Formula & Space group & Method & Largest single-site spin moment (m$_{max}$) [μB] \\
\hline
MnBa$_{2}$As$_{2}$O$_{8}$ & P$\bar{1}$, no. 2 & TASK & 4.620 \\